GGA-PBEsol gives W3N [P6_322, No. 182] a phonon-limited in-plane resistivity ρ_ab at 300 K of 51.00 μΩ cm, a phonon-limited electrical resistivity ρ_c at 300 K of 41.99 μΩ cm, an electron-phonon coupling parameter of 0.735 and an electron mean free path at 300 K of 2.671 nm.
r²SCAN gives MgTiRu2 [P4/mmm, No. 123] (in the MgVRu2 lattice) a phonon-limited in-plane resistivity ρ_ab at 300 K of 13.85 μΩ cm, a phonon-limited electrical resistivity ρ_c at 300 K of 18.09 μΩ cm, an electron-phonon coupling parameter of 0.551 and an electron mean free path at 300 K of 5.423 nm.
GGA-PBEsol predicts that KRh2P2 [I4/mmm, No. 139] has a phonon-limited in-plane resistivity ρ_ab at 300 K of 13.66 μΩ cm, a phonon-limited electrical resistivity ρ_c at 300 K of 149.3 μΩ cm, an electron-phonon coupling parameter of 0.234 and an electron mean free path at 300 K of 12.61 nm.
GGA-PBEsol predicts that Hf2ZrVN4 [P3m1] (on the lattice of Hf2ZrTaN4) has a phonon-limited in-plane resistivity ρ_ab at 300 K of 129.7 μΩ cm, a phonon-limited electrical resistivity ρ_c at 300 K of 44.84 μΩ cm, an electron-phonon coupling parameter of 0.696 and an electron mean free path at 300 K of 2.209 nm.
GGA-PBEsol predicts that Ti2C [P42/mnm] has a phonon-limited in-plane resistivity ρ_ab at 300 K of 28.55 μΩ cm, a phonon-limited electrical resistivity ρ_c at 300 K of 20.51 μΩ cm, an electron-phonon coupling parameter of 0.350 and an electron mean free path at 300 K of 4.888 nm.
GGA-PBEsol predicts that Hf2TiN2 [R3m, No. 160] (in the Hf2ZrN2 lattice) has a phonon-limited in-plane resistivity ρ_ab at 300 K of 150.1 μΩ cm, a phonon-limited electrical resistivity ρ_c at 300 K of 153.6 μΩ cm, an electron-phonon coupling parameter of 1.136 and an electron mean free path at 300 K of 1.519 nm.
r²SCAN gives HfZrNbN2 [R3m, No. 160] a phonon-limited in-plane resistivity ρ_ab at 300 K of 42.91 μΩ cm, a phonon-limited electrical resistivity ρ_c at 300 K of 16.73 μΩ cm, an electron-phonon coupling parameter of 0.605 and an electron mean free path at 300 K of 4.797 nm.
r²SCAN gives ZnAu [R-3m] (2 + 2 superlattice) a phonon-limited in-plane resistivity ρ_ab at 300 K of 8.553 μΩ cm, a phonon-limited electrical resistivity ρ_c at 300 K of 11.45 μΩ cm, an electron-phonon coupling parameter of 0.525 and an electron mean free path at 300 K of 10.79 nm. In experiments on ZnAu (Pm-3m), the resistivity is 7.9 μΩ cm (298 K).
GGA-PBEsol predicts that TaTiSi [I4/mmm, No. 139] (in the ZrTiSi lattice) has a phonon-limited in-plane resistivity ρ_ab at 300 K of 25.24 μΩ cm, a phonon-limited electrical resistivity ρ_c at 300 K of 61.53 μΩ cm, an electron-phonon coupling parameter of 0.427 and an electron mean free path at 300 K of 4.717 nm.
r²SCAN gives SrZnSi [I4_1md, No. 109] a phonon-limited in-plane resistivity ρ_ab at 300 K of 52.56 μΩ cm, a phonon-limited electrical resistivity ρ_c at 300 K of 413.1 μΩ cm, an electron-phonon coupling parameter of 0.335 and an electron mean free path at 300 K of 4.322 nm.
GGA-PBEsol gives La2TeS [P6_3/mmc, No. 194] (remark: doubtful) a phonon-limited in-plane resistivity ρ_ab at 300 K of 25.78 μΩ cm, a phonon-limited electrical resistivity ρ_c at 300 K of 112.7 μΩ cm, an electron-phonon coupling parameter of 0.129 and an electron mean free path at 300 K of 14.88 nm.
GGA-PBEsol gives CuAl7 [P4/mmm] a phonon-limited in-plane resistivity ρ_ab at 300 K of 4.322 μΩ cm, a phonon-limited electrical resistivity ρ_c at 300 K of 5.177 μΩ cm, an electron-phonon coupling parameter of 0.450 and an electron mean free path at 300 K of 14.07 nm.